crystal & symmetry & functional & enthalpy of formation [eV per atom] & experiment \\
\hline
rhombohedral La$_{6}$WO$_{12}$ & R$\bar{3}$ & r2SCANh & -3.52 & La6WO12 (phase not stated): formation enthalpy = -6412 kJ/mol \\